Calculated properties

| crystal | case | theory | remark | result |
|---|---|---|---|---|
| H2 adsorbed on Al-terminated γ-TiAl(110) precovered with 13.9 N per nm² | cell cross-section 1.37 nm^2 | rev-vdW-DF2 | the surface itself rearranges; the layer rearranges into a lower form than its reference; an adsorbed state may be short-lived; the layer has a lower arrangement that the search missed; may include a further rebuilding of the surface | hydrogen–hydrogen bond length in the adsorbate 0.78 angstrom |
| chlorine incorporated in place of oxygen in an amorphous In-Zn-O network (In-to-Zn ratio of 1 to 5) | 4-fold O site, pre-defect Zn–O distances 1.96/1.99/2.01/2.09 Å | DD-PBE0 | a learned potential made the glass; not checked against measurements; one site in one model; one of its charges may have a lower form; the ion has left its site, so it's more like an interstitial near a neutral vacancy; includes a lasting rearrangement of the glass | E_c − ε(+/-) -0.96 eV |
| gas-phase dissociation GaCl2(NMe3) → GaCl2 + NMe3 | - | CCSD(T)//ωB97X-D3(BJ) | not checked against measurements | bond dissociation energy at 0 K 1.32 eV |
| the reaction Ta(CH3)3Cl2* → Ta(CH3)3Cl* + Cl* on Si-terminated TaSi2(10-12) precovered with 6.5 I per nm² | 1.53 nm² cell | rev-vdW-DF2 | this method missed its lab check on clean surfaces' barriers; the saddle has no imaginary mode on a rigid slab; the surface itself rearranges; the layer rearranges into a higher form than its reference, and a lower one may exist; the search may have missed a lower arrangement of the layer; the saddle is mainly another motion than the bond's breaking; it binds differently on the clean surface | transition-state destabilization relative to the clean surface, both energies referenced to the gas (positive = less stable) 2.30 eV |